Computed values

Q: What does DFT (r2SCAN) give for interstitial S (S_i) in scandium trialuminide (Al3Sc) (Pm-3m, #221) (in equilibrium with S2 at 1 bar, compound phases excluded) (remark: not checked against measurements)?
A: The log₁₀ solubility of S (S/host atomic ratio) at 100 °C is -24.4, the log₁₀ solubility of S (S/host atomic ratio) at 400 °C is -15.3 and the log₁₀ solubility of S (S/host atomic ratio) at 800 °C is -11.1.

Q: What does RPBE on rescaled r2SCAN geometries give for interstitial S (S_i) in tungsten (W) (Im-3m, #229) (H2S and H2 partial pressures of 1 bar each, compound formation neglected) (remark: not checked against measurements)?
A: The log₁₀ solubility of S (S/host atomic ratio) at 100 °C is -85.7, the log₁₀ solubility of S (S/host atomic ratio) at 400 °C is -48.6 and the log₁₀ solubility of S (S/host atomic ratio) at 800 °C is -31.3.

Q: What does PBEsol on rescaled r2SCAN geometries give for the S–vacancy complex in palladium (Pd) (Fm-3m, #225) (vacancies in thermal equilibrium, H2S and H2 partial pressures of 1 bar each, neglecting compound formation) (remark: not checked against measurements; run without spin, though r2SCAN would give the crystal moments; beyond the dilute limit, so only a formal value)?
A: The log₁₀ solubility of S (S/host atomic ratio) at 400 °C is -1.7 and the log₁₀ solubility of S (S/host atomic ratio) at 800 °C is -1.4.

Q: What does r2SCAN+rVV10 on rescaled r2SCAN geometries give for interstitial S in Mo (Im-3m) (under 1 bar of S2, if no compound forms) (remark: not checked against measurements)?
A: The log₁₀ solubility of S (S/host atomic ratio) at 100 °C is -49.3, the log₁₀ solubility of S (S/host atomic ratio) at 400 °C is -29.5 and the log₁₀ solubility of S (S/host atomic ratio) at 800 °C is -20.2.

Task: estimate the PBEsol on rescaled r2SCAN geometries result for interstitial S (S_i) in cobalt aluminide (CoAl) (Pm-3m, #221) (H2S and H2 partial pressures of 1 bar each, compound formation neglected) (remark: not checked against measurements; run without spin, though r2SCAN would give the crystal moments; the small cell strains the interstitial, raising its energy).
Answer: log₁₀ solubility of S (S/host atomic ratio) at 100 °C -73.4, log₁₀ solubility of S (S/host atomic ratio) at 400 °C -41.7 and log₁₀ solubility of S (S/host atomic ratio) at 800 °C -26.9

Task: estimate the RPBE on rescaled r2SCAN geometries result for the S–vacancy complex in iridium (Ir) (Fm-3m, #225) (vacancies in thermal equilibrium, H2S and H2 partial pressures of 1 bar each, neglecting compound formation) (remark: not checked against measurements).
Answer: log₁₀ solubility of S (S/host atomic ratio) at 100 °C -37.5, log₁₀ solubility of S (S/host atomic ratio) at 400 °C -21.4 and log₁₀ solubility of S (S/host atomic ratio) at 800 °C -13.8

Task: estimate the DFT (r2SCAN) result for interstitial S (S_i) in ruthenium monosilicide (RuSi) (Pm-3m, #221) (in equilibrium with S2 at 1 bar, compound phases excluded) (remark: not checked against measurements; the small cell strains the interstitial, raising its energy).
Answer: log₁₀ solubility of S (S/host atomic ratio) at 100 °C -87.4, log₁₀ solubility of S (S/host atomic ratio) at 400 °C -50.4 and log₁₀ solubility of S (S/host atomic ratio) at 800 °C -33.2

Q: What does RPBE on rescaled r2SCAN geometries give for interstitial S (S_i) in titanium nitride (TiN) (Fm-3m, #225) (host N forced off its site and replaced there by S, exposed to 1 bar H2S + 1 bar H2, compound formation suppressed) (remark: not checked against measurements; the small cell strains the interstitial, raising its energy)?
A: The log₁₀ solubility of S (S/host atomic ratio) at 100 °C is -100.2, the log₁₀ solubility of S (S/host atomic ratio) at 400 °C is -56.5 and the log₁₀ solubility of S (S/host atomic ratio) at 800 °C is -36.1.

Q: What does DFT (r2SCAN) give for the S–vacancy complex in copper (Cu) (Fm-3m, #225) (vacancies in thermal equilibrium, H2S and H2 partial pressures of 1 bar each, neglecting compound formation) (remark: not checked against measurements)?
A: The log₁₀ solubility of S (S/host atomic ratio) at 100 °C is -12.9, the log₁₀ solubility of S (S/host atomic ratio) at 400 °C is -7.7 and the log₁₀ solubility of S (S/host atomic ratio) at 800 °C is -5.2.

Task: estimate the r2SCAN+rVV10 on rescaled r2SCAN geometries result for interstitial S (S_i) in nickel monosilicide (NiSi) (Pnma, #62) (host Ni forced off its site and replaced there by S, exposed to 1 bar H2S + 1 bar H2, compound formation suppressed) (remark: not checked against measurements).
Answer: log₁₀ solubility of S (S/host atomic ratio) at 100 °C -51.4, log₁₀ solubility of S (S/host atomic ratio) at 400 °C -29.7 and log₁₀ solubility of S (S/host atomic ratio) at 800 °C -19.6

Q: What does r2SCAN+rVV10 on rescaled r2SCAN geometries give for interstitial S (S_i) in copper dialuminide (CuAl2) (I4/mcm, #140) (H2S and H2 partial pressures of 1 bar each, compound formation neglected) (remark: not checked against measurements)?
A: The log₁₀ solubility of S (S/host atomic ratio) at 100 °C is -9.1, the log₁₀ solubility of S (S/host atomic ratio) at 400 °C is -6.4 and the log₁₀ solubility of S (S/host atomic ratio) at 800 °C is -5.0.

Q: What does r2SCAN+rVV10 on rescaled r2SCAN geometries give for the S–vacancy complex in rhodium metal (Rh) (Fm-3m, #225) (vacancies in thermal equilibrium, S2 partial pressure of 1 bar, neglecting compound formation) (remark: not checked against measurements)?
A: The log₁₀ solubility of S (S/host atomic ratio) at 100 °C is -7.1, the log₁₀ solubility of S (S/host atomic ratio) at 400 °C is -5.5 and the log₁₀ solubility of S (S/host atomic ratio) at 800 °C is -4.7.

Q: What does RPBE on rescaled r2SCAN geometries give for interstitial S in TiSi2 (Fddd) (S takes a site of Si and pushes that atom out, under 1 bar of S2, if no compound forms) (remark: not checked against measurements)?
A: The log₁₀ solubility of S (S/host atomic ratio) at 100 °C is -32.5, the log₁₀ solubility of S (S/host atomic ratio) at 400 °C is -20.2 and the log₁₀ solubility of S (S/host atomic ratio) at 800 °C is -14.4.

Q: What does DFT (r2SCAN) give for interstitial S (S_i) in AlIr (Pm-3m, #221) (H2S and H2 partial pressures of 1 bar each, compound formation neglected) (remark: not checked against measurements; the real crystal is probably full of vacancies, unlike this ideal one; the small cell strains the interstitial, raising its energy)?
A: The log₁₀ solubility of S (S/host atomic ratio) at 100 °C is -97.9, the log₁₀ solubility of S (S/host atomic ratio) at 400 °C is -55.2 and the log₁₀ solubility of S (S/host atomic ratio) at 800 °C is -35.3.